DFT results

With WC, we obtain for Ge₂TaZr₂ (space group P4/mbm) a calculated energy band gap of 0.0 eV.